[PBEsol] P42/nmc tetragonal Hf0.5Zr0.5O2, Al on 12.5% of cation sites, compensating O vacancies on 3.12% of O sites, Hf14Zr14Al4O62 SQS supercell, one configuration, matched to the polar phase's (111) plane at 0% biaxial strain, own lowest-energy orientation (remark: not checked against measurements; the tetragonal cell is distorted, and is tetragonal only on average): shortest axis of the pseudocubic unit cell = 5.020 Å, intermediate pseudo-cubic cell parameter = 5.056 Å, longest edge of the pseudocubic cell = 5.157 Å
[rev-vdW-DF2] CHCHCHCHCC adsorbed on Mo(110): adsorbate net charge from Bader charge analysis = -2.22 e, ΔΦ upon adsorption (1 adsorbate per 1.12 nm²) = -0.32 eV, maximum harmonic vibrational wavenumber of the adsorbate = 3040 cm^-1
[HSE06 (relaxed in HSE06)] amorphous indium gallium oxide (3:1 In:Ga) with one O replaced by F, O site originally coordinated by two Ga at 1.84 and 1.88 Å and one In at 2.18 Å (remark: a learned potential made the glass; not checked against measurements; one site in one model): reaction energy Er for occupying the vacant O site from ½F2 (charge state going from 0 to +1, electron chemical potential at the CBM, negative if downhill) = -4.42 eV, reaction energy Er for occupying the vacant O site from ½F2 (charge state going from +2 to +1, electron chemical potential at the CBM, negative if downhill) = -4.23 eV
[PBE0-D3(BJ)//ωB97X-D3(BJ)] gaseous MoF, name: molybdenum monofluoride (remark: not checked against measurements; a ground state's spin is unsure): AEA = 0.65 eV, VDE of the anion = 0.67 eV
[HSE06 on r2SCAN geometries] a-In-Ga-O (cation ratio In:Ga = 1:1), Ga atom (bonded to 5 O at 1.82 to 2.31 Å), non-defective cell, melt-quench realization 2 (remark: such values missed their lab check; a learned potential made the glass): ⁷¹Ga C_Q = -25.5 MHz
[HSE06] monoclinic gallium oxide, magnesium incorporated on the gallium sublattice, charge +1, spin 1, on the Ga site with 6 O at a mean 2.00 Å, about C1 symmetry, nucleus: O with 2 Ga at 1.90 Å and 1 Mg at 2.07 Å, 3.0 Å from the atom with the most spin: spin-up minus spin-down p occupation in the atom's PAW sphere = 0.479 electrons
[PBE0-D3(BJ)//ωB97X-D3(BJ)] dissociative electron capture by gaseous AlHBr2 to give AlBr2⁻ and atomic hydrogen (remark: not checked against measurements): Eth (thermochemical, 0 K) = 0.90 eV
[scalar-relativistic r2SCAN] an isolated pair of neutral Co and Hg atoms, lowest electronic state found: energy of the highest occupied orbital at an internuclear distance of 1.4 Å = -3.83 eV, energy of the highest occupied orbital at an internuclear distance of 1.5 Å = -3.69 eV, energy of the highest occupied orbital at an internuclear distance of 1.6 Å = -4.01 eV, energy of the highest occupied orbital at an internuclear distance of 1.8 Å = -4.13 eV, energy of the highest occupied orbital at an internuclear distance of 2 Å = -4.30 eV, energy of the highest occupied orbital at an internuclear distance of 2.2 Å = -4.15 eV
[r2SCAN+rVV10] free-standing wurtzite (P6_3mc) AlN(0001) slab with 6 cation layers, 2×2 supercell, 4 F⁻ adsorbed on the positive surface and as many H⁺ on the negative surface per 33 Å² cell (remark: not checked against measurements; includes the effect of the field from its faces' net charge): surface excess stress per side of the slab, parallel to the 6.20 Å cell axis (negative if compressive) = 4.24 N/m, excess in-plane normal force per unit width per face perpendicular to the 6.20 Å cell edge (positive in tension) = 4.25 N/m, absolute excess shear stress per surface along the 6.20 Å lattice vector = 0.04 N/m
[transition-state theory on rev-vdW-DF2//r2SCAN+rVV10] amorphous SiO2 with 4.1 OH/nm², dimethylbis(methylcyclopentadienyl)hafnium adsorbed on a full inhibitor layer of bis(dimethylamino)dimethylsilane (bound by SiMe2(NMe2)2 + H* → SiC4H12N* + C2H7N; 2.1 per nm²), less one molecule per cell,, in-plane cell area 1.45 nm², pressure of the gas 10 Pa (remark: not checked against measurements; one patch of a glass that a learned potential made; the reference layer relaxed to a lower form; the slab has a lower form; with estimated vibrations): log10(equilibrium coverage) of the molecularly adsorbed species at 250 °C, as a fraction of sites and with reactions neglected = -7.7
[HSE06 on r2SCAN geometries] amorphous InGaZnO4 of low density (5.53 g/cm³), In atom (neighbours O at 2.07, 2.10, 2.15, 2.16, 2.23 and 2.53 Å; nearest metal Ga at 2.96 Å; 4.64 Å from the defect) at an O vacancy (charge +1; the missing O was bonded to 2 In and 1 Ga; nearest metals In at 1.9 Å, In at 2.2 Å, Ga at 2.9 Å, Ga at 3.2 Å and Zn at 3.2 Å) (remark: a learned potential made the glass; this form is never the stable one in HSE06): site-projected s spin magnetisation (PAW sphere) = 0.002 electrons, on-site p spin magnetisation within the PAW radius = 0.001 electrons, nd↑ − nd↓ in the atom's PAW sphere = 0.001 electrons
[r2SCAN on r2SCAN+rVV10 geometries] fluorinated wurtzite ZnO(0001), with 5.6 bridging F per nm², surface Zn atom (bonded to 3 O and 2 F; 1.1 Å below the surface's top heavy atom; one of 6 alike) (remark: the slab has an unscreened polarization field): ground-state QTAIM charge of Zn = 1.36 e, Bader atomic charge q(Zn) in the core-hole final state, hole charge counted = 1.94 e
[scalar-relativistic MP2] Mo–Te pair (neutral atoms, isolated), lowest-lying state found, unrestricted orbitals (remark: unlike r2SCAN's): net number of unpaired spins at a separation of 1 Å = 0.00, net number of unpaired spins at a separation of 1.1 Å = 0.00, net number of unpaired spins at a separation of 1.5 Å = 2, net number of unpaired spins at a separation of 1.6 Å = 2, net number of unpaired spins at a separation of 1.8 Å = 2, net number of unpaired spins at a separation of 2 Å = 2
[HSE06-D3(BJ)//r2SCAN+rVV10] β-Si3N4(0001) with 6.0 NH2 and 6.0 NH per nm², etch step (*N)2(*NH)Si(NH2) + HF(g) → (*N)(*NH)SiF(NH2) + *NH (HF breaking the Si-N back bond (to *N), with a neighbouring group of the surface as the proton's relay), 1.50 nm² cell (remark: not checked against measurements): ΔE_ads before reaction (negative if bound) = -0.71 eV
[a collision-limit estimate on r2SCAN-D4//PBE0-D3(BJ)] gas-phase reaction YCl3(NCMe) → YCl3 + MeCN, NCMe: acetonitrile (remark: not checked against measurements): log10 of the upper limit to the high-pressure-limit rate constant (s⁻¹) at 200 °C = 2.3, log10 of the upper limit to the high-pressure-limit rate constant (s⁻¹) at 300 °C = 4.8, log10 of the upper limit to the high-pressure-limit rate constant (s⁻¹) at 400 °C = 6.6
[PBEsol] HfO2:La,F (Pbcn, La cation fraction 6.25%, F anion fraction 3.12%), zero stress, one Hf30La2O62F2 special quasirandom structure (SQS) (remark: not checked against measurements): shortest axis of the pseudocubic unit cell = 4.966 Å, intermediate pseudo-cubic cell parameter = 5.222 Å, longest edge of the pseudocubic cell = 5.727 Å